GaAl4As5(100) surface (Imm2), 4.0 Å film
functional: GGA-PBEsol
electron affinity χ: 3.75 eV

WMo (Cmmm), (100) surface, 9.4 Å film
functional: GGA-PBE
WF: 4.04 eV

Al2GeSiO7(010) surface (Cm), 11.8 Å film
functional: PBE0@PBE
theoretical lowest direct bandgap: 5.692 eV

BaSrH3NO6 (P-6)
functional: MACE-MPA-0 (machine-learned potential)
bulk modulus B_0: 48 GPa

Ti2RuAl3 (I-4m2), Ge substituting for Al (next to 6 Al and 6 Ti), 16.7% Ge
functional: WC
density of states N(E) averaged over approximately E_F ± 0.4 eV: 0.560 states/eV per atom

FeCo3S8 (R-3), S-site Cl (next to 3 Co and 1 S), 1 in 16
functional: GGA-PBE
a: 7.723 Å
unit-cell parameter c: 9.598 Å
average bond length at the dopant site (4 nearest neighbors): 2.419 Å
relative change in volume per atom: 0.481 %

Cd3ZnS3Se (Ima2)
functional: RPBE
theoretical max. energy gap near E_F: 1.372 eV
theoretical highest occupied to lowest unoccupied eigenvalue gap: 1.372 eV

Zn2SnSiO6 (R3)
functional: PBE+D3
theoretical band gap: 1.83 eV